Simulation summary

At the SevenNet-l3i5 (machine-learned potential) level, the (110) surface plane of orthorhombic IrWO5 (Amm2) (thickness t = 6.8 Å) shows an E_surf of 1.03 J m-2.